We ran r2SCAN+rVV10 on KAg3Se2 (C2/m) and found that its K0 is 38 GPa.
We ran r2SCAN+rVV10 on O3-sodium chromium oxide (R-3m, #166) and found that its K0 is 141 GPa.
When C2KNaPt (P6_3mc, #186) is calculated with r2SCAN meta-GGA, the K0 is 49 GPa.
We ran r2SCAN meta-GGA on Mn2Sb2Sr (P-3m1, #164) and found that its K0 is 45 GPa.
When Ti3WB6 (Amm2) is calculated with r2SCAN meta-GGA, the K0 is 277 GPa.
We ran r2SCAN+rVV10 on N6OSi4W (P-6m2, #187) and found that its K0 is 122 GPa.
When Hf2LiPTe2 (P-3m1, #164) is calculated with r2SCAN meta-GGA, the K0 is 62 GPa.
We ran DFT (PBE) on GdHfN2 (R-3m, #166) and found that its K0 is 202 GPa.
We ran DFT (PBE) on Al3VO6 (R-3) and found that its K0 is 225 GPa.
When Au5Gd2Mg3 (R-3m, #166) is calculated with DFT (PBE), the K0 is 74 GPa.
When BaP2N4 (Ama2) is calculated with r2SCAN meta-GGA, the K0 is 152 GPa.
We ran r2SCAN meta-GGA on TiCuSn (P63mc) and found that its K0 is 108 GPa.
We ran r2SCAN meta-GGA on BCrHMo (P4/mbm, #127) and found that its K0 is 185 GPa.
We ran DFT (PBE) on lithium magnesium nitride (Pnma, #62) and found that its K0 is 95 GPa.
When Ta4WGe3 (I4/mcm) is calculated with r2SCAN meta-GGA, the K0 is 224 GPa.
When Cs2AgGdCl6 (Fm-3m) is calculated with r2SCAN meta-GGA, the K0 is 28 GPa.
We ran DFT (PBE) on SmRu2 (P6/mmm) and found that its K0 is 119 GPa.
We ran r2SCAN+U on manganese(III) sulphate (P2_12_12_1, #19) and found that its K0 is 40 GPa.
When NbO6Re (P-1, #2) is calculated with r2SCAN+rVV10, the K0 is 72 GPa.
We ran r2SCAN meta-GGA on CsCl-type InLa (Pm-3m, #221) and found that its K0 is 52 GPa.
When Ba5(O2)4(OH)2 (C2) is calculated with r2SCAN meta-GGA, the K0 is 57 GPa.
When BC4Ni2Y3 (I4mm, #107) (non-spin-polarized) is calculated with r2SCAN meta-GGA, the K0 is 154 GPa.
When CuRhTe (P4/nmm, #129) is calculated with r2SCAN+rVV10, the K0 is 142 GPa.
We ran r2SCAN+U on F6Mn2Ni (P-31m, #162) and found that its K0 is 100 GPa.
We ran r2SCAN meta-GGA on AsFe4GaTi2 (P4/mmm, #123) and found that its K0 is 226 GPa.
We ran r2SCAN+rVV10 on F3O3RbTl2W (R3, #146) and found that its K0 is 41 GPa.
When iridium(III) fluoride (R-3c, #167) is calculated with r2SCAN meta-GGA, the K0 is 67 GPa.
When Br6C16PdRb4 (Cm, #8) is calculated with r2SCAN+rVV10, the K0 is 54 GPa.
When trilithium heptaphosphide (R3m, #160) is calculated with r2SCAN meta-GGA, the K0 is 20 GPa.
When Ce2N2Ni (I4/mmm, #139) is calculated with r2SCAN meta-GGA, the K0 is 141 GPa.
When BBa2Ir2Os2 (Imm2, #44) is calculated with r2SCAN meta-GGA, the K0 is 116 GPa.
We ran DFT (PBE) on BrHNa2O (P2_1/m, #11) and found that its K0 is 13 GPa.